Calculations on In4Cu7Pd in P-3m1, trigonal with PBEsol yield a formation energy from the elements of 0.0 eV atom⁻¹.

Calculations on hexagonal CdS (-1.2% isotropic strain within the (0001) plane) with WC yield a calculated VBM–CBM gap of 1.0 eV. As measured, unstrained CdS (wurtzite, P63mc) has a band gap of 2.42 eV (at Γ).